First-principles data

1. MgNb2S4 (Pnnm, orthorhombic), at 300 K: DFT-r2SCAN Λ_median of heat-carrying phonons 47 nm, thermal-conductivity-weighted median phonon group velocity 3.5 km s⁻¹, median phonon scattering time for heat-carrying modes 14 ps
2. SrZn2WN4 (I-42m, tetragonal), at 300 K: DFT-r2SCAN Λ_median of heat-carrying phonons 42 nm, thermal-conductivity-weighted median phonon group velocity 2.7 km s⁻¹, median phonon scattering time for heat-carrying modes 13 ps
3. Y3MnGaS7 (P6_3, hexagonal), at 600 K: DFT-r2SCAN Λ_median of heat-carrying phonons 17 nm, thermal-conductivity-weighted median phonon group velocity 2.7 km s⁻¹, median phonon scattering time for heat-carrying modes 4.9 ps
4. Zr2FeNiSb2 (I-42d), at 300 K: DFT-r2SCAN Λ_median of heat-carrying phonons 44 nm, thermal-conductivity-weighted median phonon group velocity 2.9 km s⁻¹, median phonon scattering time for heat-carrying modes 14 ps